First-principles data

## O6Ra2SbSc (Fm-3m, no. 225)
DFT (PBEsol) results
arithmetic mean of the Voigt and Reuss shear moduli: 93.17 GPa
E_VRH: 230.6 GPa
elastic stiffness constant C11: 256.7 GPa
elastic stiffness constant C12: 91.38 GPa